compound; system; functional; remark; initial-state Ga 1s core-level binding energy shift relative to the Ga average in the defect-free film [eV]; change in the atom's initial-state Ga 1s binding energy on introducing the defect [eV]
a-InGaZnO₄ model prepared by cooling at 3 K/ps; "Ga atom (bonded to 4 O; 3.26 Å from the defect) at interstitial H (charge +1; as a hydroxyl; nearest metals In at 2.3 Å, Zn at 2.4 Å, Zn at 2.4 Å, Ga at 2.7 Å and In at 2.8 Å)"; DFT (r2SCAN); "not checked against measurements; a learned potential made the glass; includes a lasting rearrangement of the glass; without the cell's charged background, about 0.2 eV higher per unit of positive charge; with the core hole its sign may differ"; 0.03; 0.06